Calculated properties

| Compound | Space group | Case | Method | Total magnetic moment per atom [μB/atom] | experimental value |
|---|---|---|---|---|---|
| LaVBiO6 | No. 163 | - | PBE+U | 0.00 | - |
| Fe3Co2Mn | No. 65 | - | DFT (PBEsol) | 2.15 | - |
| NiAs-type MnSe | P63/mmc | -0.5% uniaxial strain along [1-100] | DFT (PBEsol) | 0.00 | - |
| Li2FeO3 | C2/m | +2% biaxial strain in the (001) plane | DFT (PBEsol) | 0.33 | - |
| goethite (HFeO2) | No. 62 | (010) plane strained biaxially by +3% | DFT (PBE) | 0.00 | - |
| Ni2ReSn | Fm-3m | - | WC | 0.31 | - |
| Fe3Pt2Ni5 | No. 12 | under biaxial strain of +4.5% in the (001) plane, other dimensions fixed | DFT-LDA | 1.25 | - |
| Ni3Sb4O6F6 | No. 217 | - | PBE+U | 0.10 | - |
| KCrAs2O7 | No. 5 | (001) plane strained biaxially by -4.5% | DFT (PBE) | 0.27 | - |
| Mn2FeCo | No. 71 | - | r2SCAN meta-GGA | 2.72 | - |
| half-Heusler MnPdSb | - | - | DFT (PBE) | 1.36 | saturation moment per atom 1.32 μB (C1b) |
| B2 CoTi | Pm-3m | - | DFT (PBE) | 0.44 | - |